Calculated properties

a rhombohedral BaMgAuAg(11-20) slab in R3m, rhombohedral (9.5 Å film) was studied in DFT (r2SCAN), where its average nearest-neighbour interatomic distance equals 2.901 Å, its distance between the top and bottom atomic planes of the slab equals 7.207 Å and its separation of the closest pair of atoms equals 2.681 Å.
a tetragonal In2AlAs2Sb(100) slab in I-4m2, tetragonal (10.8 Å film) was studied in hybrid DFT (HSE06), where its average nearest-neighbour interatomic distance equals 2.581 Å, its distance between the top and bottom atomic planes of the slab equals 9.574 Å and its separation of the closest pair of atoms equals 2.428 Å.
Within DFT (r2SCAN), a rhombohedral In4GaAsSb4(11-20) slab in R3m, rhombohedral (6.7 Å film) is found to have an average nearest-neighbour interatomic distance of 2.719 Å, a distance between the top and bottom atomic planes of the slab of 5.221 Å and a separation of the closest pair of atoms of 2.615 Å.
a rhombohedral AuCrTe2(11-20) slab in R-3m, rhombohedral (9.9 Å film) was studied in DFT (r2SCAN), where its average nearest-neighbour interatomic distance equals 2.611 Å, its distance between the top and bottom atomic planes of the slab equals 7.995 Å and its separation of the closest pair of atoms equals 2.562 Å.